formula & symmetry & theory & L* value & a* & color parameter b* & C* (CIELAB color) \\
\hline
FeSn₂ & Fm3̄m, #225 & DFT-r2SCAN & 81 & -1 & -4 & 4 \\
CrFeIr6 & P4/mmm & DFT-r2SCAN & 86 & 0.00 & -1 & 1 \\